First-principles data

Compound & Case & Method & Remark & Result \\
\hline
reaction NiCl* → Ni* + Cl* on δ-Ni2Si(100) & - & non-spin-polarized r2SCAN+rVV10//rev-vdW-DF2 in VASP & the same calculation in rev-vdW-DF2 missed its lab check; these minima needn't be the lowest & forward activation energy from the local minimum immediately preceding the transition state 0.335 eV; barrier of the reverse reaction from the nearest minimum on the product side of the transition state 0.016 eV \\
slab of Si(110) whose top-layer atoms are each capped with one H & etch step (*Si)(*SiH)2SiH + HF(g) + HF(g) → (*Si)(*SiH)2SiF + HF(g) + H2(g) (HF replacing H, with a second HF as the proton's relay), 1.25 nm² supercell & RPBE//r2SCAN+rVV10 & not checked against measurements & co-adsorption energy of the two reactant molecules (negative if bound) -0.15 eV; ΔE_rxn with reactants and products at infinite separation -0.85 eV; adsorbed product complex energy with respect to the isolated reactants -0.93 eV; ΔE_des for removal of both gas-phase products 0.08 eV \\
the reaction cyclo[CCCH(O)CHCHCH]* → CHCHCHCCCHO* on Ir(211) & - & harmonic transition-state theory on rev-vdW-DF2 & this method missed its lab check on barriers & log10 of the rate constant of the forward reaction in s⁻¹ at 200 °C 5.1; log10 of the rate constant of the forward reaction in s⁻¹ at 300 °C 6.5; log10 of the rate constant of the forward reaction in s⁻¹ at 400 °C 7.6; log10(k_−1/s⁻¹), reverse step, T = 300 °C 3.0 \\
Ti(N(CH3)2)Cl2 adsorbed on Si-terminated C54-TiSi2(111) & - & optB88-vdW//rev-vdW-DF2 & the same calculation in rev-vdW-DF2 missed its lab check & ΔEf (vs. Ti(s), CH4(g), NH3(g), HCl(g), H2(g)) -2.97 eV \\
clean Mo(110) single-crystal surface & ordered monolayer of the amine C12H27N (R-NH2 → RNH2*, R = dodecyl), Γ = 4.09 molecules nm⁻², 2/cell & optB88-vdW on rev-vdW-DF2 geometries & this kind of calculation missed its lab check; such changes were mostly too negative; noisy by about 0.05 eV & work function shift ΔΦ on coating -2.45 eV \\
the reaction NbBr* + H* → Nb* + HBr* on Si-terminated NbSi2(10-12) & - & rev-vdW-DF2 & this method puts whole depositions too far uphill; the surface itself rearranges & surface reaction energy ΔE, each adsorbate in its own cell 2.51 eV \\
AlMe2Cl adsorbate on pristine W(110) & 0.88 intact molecules per nm² & rev-vdW-DF2 & at best metastable, as a reacted form is lower in r2SCAN+rVV10 & minimum Cl-W distance between adsorbate Cl and surface W 2.54 Å \\
amorphous SiO2 surface with an OH density of 4.1 nm⁻² & bis(tert-butylimido)bis(dimethylamido)molybdenum adsorbed on a full inhibitor layer of (dimethylamino)trimethylsilane (bound by SiMe3(NMe2) + H* → SiC3H9* + C2H7N; 2.8 per nm²), 1.45 nm² surface unit cell & ωB97M-V//r2SCAN+rVV10 & not checked against measurements; one patch of a glass that a learned potential made; the slab has a lower form & adsorption energy of the intact molecule, negative when bound -0.83 eV \\